Computed values

a free-standing (100) film of 8 cation layers cut from tetragonal (P42/nmc) ZrO2, indexed on a 3.6 × 3.6 × 5.2 Å cell, with 3 × (O replaced by NH) on each face per 37 Å² cell by r²SCAN+rVV10 (remark: not checked against measurements; it may have no barrier to the lower form; only metastable) → ΔE above the lowest-energy configuration found for the same film 23 meV per cation